First-principles data

When WBiI [P-6m2] is calculated with revPBE, the density of states N(E) averaged over approximately E_F ± 0.2 eV is 0.960 states/eV per atom.
When NbSTe [R3m] is calculated with PBE+D3(BJ), the density of states N(E) averaged over approximately E_F ± 0.2 eV is 1.051 states/eV per atom and the Fermi-surface average of v_F is 2.079 10⁵ m/s.
We ran DFT-r2SCAN on A15 Nb3Al [Pm-3n] (+0.5% biaxial strain in the (110) plane) and found that its density of states N(E) averaged over approximately E_F ± 0.2 eV is 1.334 states/eV per atom and its average in-plane normal stress (+ tensile, − compressive) is -0.190 GPa.
We ran DFT-r2SCAN on LaTiGa4 [P6/mmm] and found that its density of states N(E) averaged over approximately E_F ± 0.2 eV is 0.518 states/eV per atom.